## Pt5NiGeSi2 in I-4m2
PET-OMat-S (machine-learned potential) results
compression modulus: 177 GPa